Computed values

When the recoil ejection of InF from the surface of fluorinated bixbyite In2O3(111), with 10.1 F per nm² (outward-normal kick to the whole InF group incl. shared ligands, 2 In-O, 3 In-F and 1 F-In bonds to the surface, In 1.32 Å below the highest atom, 1.78 nm² cell, 0 K) is calculated with DFT (r2SCAN), the mean d_In-O to the surface prior to the kick is 2.13 Å, the mean d_In-F to the surface prior to the kick is 2.23 Å, the d(F–In) for the bond to the surface before the kick is 2.28 Å, the intra-group In-F bond length in the unkicked structure is 2.08 Å, the Q_Bader(group) before recoil is 1.33 e and the QTAIM charge of the kicked In atom prior to the kick is 2.08 e.